{"compound": "BaSrZrTiO₆", "space_group": "F-43m", "system": "uniaxial [001] strain of +4.5%", "method": "hybrid DFT (HSE06)", "computed bandgap energy [eV]": 3.72}
{"compound": "PtRhCo₈", "space_group": "P4/m", "system": "(001) in-plane biaxial strain of +2%", "method": "DFT (r2SCAN)", "ε⊥ (normal to the (001) plane) [%]": -2.792}
{"compound": "Ni₃ZnAl₂", "space_group": "P4/mmm", "method": "LAK", "DOS within ~0.2 eV of EF [states/eV per atom]": 0.470}
{"compound": "Nb6WFe", "space_group": "Amm2", "method": "DFT (r2SCAN)", "DOS within ~0.2 eV of EF [states/eV per atom]": 0.827}
{"compound": "Sc₄PSe₃", "space_group": "I4/mmm", "method": "SevenNet-0 (machine-learned potential)", "Voigt–Reuss–Hill shear modulus [GPa]": 34.37, "polycrystalline Young's modulus (Hill) [GPa]": 90.22, "elastic modulus C11 [GPa]": 161.6, "elastic modulus C12 [GPa]": 41.93, "elastic modulus C13 [GPa]": 39.59, "elastic modulus C33 [GPa]": 156.3}
{"compound": "Cd₃Zn₅S₄Se₄", "space_group": "P3m1", "method": "PET-OMAD-S (machine-learned potential)", "elastic modulus C44 [GPa]": 19.46, "Poisson's ratio (Hill)": 0.333, "longitudinal wave velocity of the polycrystalline aggregate [km s⁻¹]": 4.293, "S-wave velocity of the polycrystalline material [km s⁻¹]": 2.148, "Debye temperature from elastic constants [K]": 253.0}
{"compound": "Np₂Te₅", "space_group": "P4₂/nmc", "method": "PET-OMat-S (machine-learned potential)", "average volume per atom [Å³ per atom]": 29.6}
{"compound": "Ti₄CoRh", "space_group": "P4/mmm", "method": "MACE-MPA-0 (machine-learned potential)", "bulk modulus [GPa]": 178}
{"compound": "MoAg4", "space_group": "I4/mmm", "method": "PET-MAD-S 1.6 (machine-learned potential)", "enthalpy of formation [eV per atom]": 0.29}
{"compound": "K2NiF4-type Ba₂ZrO₄", "system": "strained +3% in shear between [001] and [100]", "method": "vdW-DF2", "energy relative to the unstrained structure [meV per atom]": 2.303, "shearing stress [GPa]": 1.367}
{"compound": "Ti₃VRu₄", "space_group": "P4/mmm", "system": "constrained to the Ti₃VFe₄ lattice", "method": "DFT (r2SCAN)", "computed bandgap energy [eV]": 0.00}
{"compound": "Ni₅LiP", "space_group": "P4/mmm", "method": "DFT (LDA)", "magnetization M [μ_B/atom]": 0.00}
{"compound": "Ti₃Pt₁₂Cu", "space_group": "P4/mmm", "method": "DFT (PBEsol)", "bulk modulus [GPa]": 263}
{"compound": "AuAsSe₄", "space_group": "C2/c", "method": "OFR2", "remark": "doubtful: it includes the strain energy of another functional's geometry", "enthalpy of formation [eV per atom]": 0.04}
{"compound": "Ca₂Ir₄InGe₃", "space_group": "P-4m2", "method": "r2SCAN+D3(BJ)", "enthalpy of formation [eV per atom]": -0.63}
{"compound": "U3Fe2NiAl3", "space_group": "P-62m", "method": "DFT (PBEsol)", "remark": "doubtful", "DOS within ~0.2 eV of EF [states/eV per atom]": 1.646, "spin polarisation near the Fermi level [%]": 54.05, "max. atomic spin moment ms [μ_B]": 1.128}
{"compound": "Cu₂ZnGeTe₄", "space_group": "I-42m", "system": "(110) in-plane biaxial strain of +0.5%", "method": "hybrid DFT (HSE06)", "computed bandgap energy [eV]": 0.32}
{"compound": "Ga₂Al₃N₃P₂", "space_group": "R3m", "method": "vdW-DF-cx", "computed bandgap energy [eV]": 0.00}
{"compound": "Cd₂Si₂PAs₃", "space_group": "P1", "system": "P1 configuration, 58% heteroatomic pairs", "method": "PET-OMat-S (machine-learned potential)", "enthalpy of formation [eV per atom]": -0.05}
{"compound": "HfTi₂Cr₂N₅", "space_group": "R3m", "system": "+2.4% (0001) biaxial strain, out-of-plane dimension fixed", "method": "DFT (r2SCAN)", "magnetization M [μ_B/atom]": 0.54}
{"compound": "Sc₂FeSn₄Ge₂", "space_group": "I4/mmm", "method": "DFT (PBEsol)", "bulk modulus [GPa]": 82}
{"compound": "Mn₃Pb₃Se₅Te", "space_group": "P3m1", "method": "hybrid DFT (HSE06)", "remark": "doubtful: it includes the strain energy of another functional's geometry", "enthalpy of formation [eV per atom]": -0.73}
{"compound": "Hf₄C₂AsS", "space_group": "P-6m2", "method": "DFT (LDA)", "enthalpy of formation [eV per atom]": -1.30}
{"compound": "LiAgCrO4", "space_group": "I-4", "system": "+3.6% uniaxial strain along [001]", "method": "DFT (LDA)", "energy relative to the unstrained structure [meV per atom]": 1.134, "σ (uniaxial, tension positive) [GPa]": 0.806}
{"compound": "SnHg2Zn2S5", "space_group": "C2221", "method": "PET-OMAD-S (machine-learned potential)", "enthalpy of formation [eV per atom]": -0.40}
{"compound": "NaCaYF6", "space_group": "P3", "method": "hybrid DFT (HSE06)", "computed bandgap energy [eV]": 9.81}
{"compound": "Nb₂VNi", "space_group": "Ama2", "system": "uniaxial [010] strain of -0.8%", "method": "DFT (r2SCAN)", "lattice parameter a [Å]": 4.990, "b [Å]": 6.906, "unit-cell parameter c [Å]": 6.965, "ρ [g/cm³]": 8.175, "mean nearest-neighbour distance [Å]": 2.516, "shortest V nearest-neighbour distance [Å]": 2.437}
{"compound": "La₄WAs₂Te", "space_group": "P2/m", "method": "PET-MAD-S 1.6 (machine-learned potential)", "Voigt–Reuss–Hill shear modulus [GPa]": 27.13, "polycrystalline Young's modulus (Hill) [GPa]": 69.54, "Poisson's ratio (Hill)": 0.281, "longitudinal wave velocity of the polycrystalline aggregate [km s⁻¹]": 3.577, "S-wave velocity of the polycrystalline material [km s⁻¹]": 1.973, "Debye temperature from elastic constants [K]": 210.0}
{"compound": "Co₅PdNi₂", "space_group": "R3m", "method": "DFT (PBEsol)", "average volume per atom [Å³ per atom]": 11.1}
{"compound": "Bi₄Se₃", "space_group": "C2/m", "method": "PET-OMat-S (machine-learned potential)", "Voigt–Reuss–Hill shear modulus [GPa]": 8.94, "polycrystalline Young's modulus (Hill) [GPa]": 22.88, "Poisson's ratio (Hill)": 0.279, "longitudinal wave velocity of the polycrystalline aggregate [km s⁻¹]": 1.953, "S-wave velocity of the polycrystalline material [km s⁻¹]": 1.081, "Debye temperature from elastic constants [K]": 111.5}
{"compound": "HfMnCoRh", "space_group": "F-43m", "method": "DFT (r2SCAN)", "bulk modulus [GPa]": 172}
{"compound": "PdSi₂", "space_group": "C2/m", "method": "LAK", "DOS within ~0.2 eV of EF [states/eV per atom]": 0.244}